First-principles data

β-Si3N4(0001) terminated with 6.0 NH2 and 6.0 NH groups per nm², reaction N-SiH2(NEt2)* + NH2 → N-SiH(NEt2)* + NH3 (hydrogen abstraction by a radical; following N-H* + SiH2(NEt2)2 → N-SiH2(NEt2)* + HNEt2; the grafted Si is bonded to one NH of the surface), cell area 1.50 nm² by r2SCAN+rVV10 (remark: not checked against measurements; no other adsorption site was searched) -> pre-reaction adsorption energy (negative = energetically favorable) -0.26 eV
otherwise H-covered Si(001)-2×1, reaction SiH2Cl2(g) → SiH2Cl* + Cl* (dissociative adsorption) at the two atoms of one dimer (bare Si and bare Si), 2.36 nm² cell by HSE06-D3(BJ)//r2SCAN+rVV10 (remark: not checked against measurements) -> ΔE_ads before reaction (negative if bound) -0.54 eV, overall reaction energy, from the separated reactants to the product -2.59 eV